Simulation summary

Compound	System	Method	Remark	Result
interstitial Si near the interface of HfO2/SiO2 on Si(001)	2.2 Å into the amorphous SiO2 from interface 2, the first interface of SiO2 with HfO2, bonded to 4 O at charge +2, bonded to 2 O at charge 0	hybrid DFT (HSE06)	one site in one model; its depth differs with its charge; this method missed its lab check	A_iso(177Hf) of the atom with the highest spin population, q = +1 78.8 MHz
near-interface H_i at the GaN(0001)/HfO2 interface	4.6 Å into the amorphous HfO2 from interface 2, the N face, (000-1), of GaN against HfO2, bonded to 1 O at charge +1, bonded to 3 Hf at charge -1	hybrid DFT (HSE06)	one site in one model; the H stays a proton, with its electrons on the stack's own atoms; this method missed its lab check	A_iso(177Hf) of the atom with the highest spin population, q = 0 77.4 MHz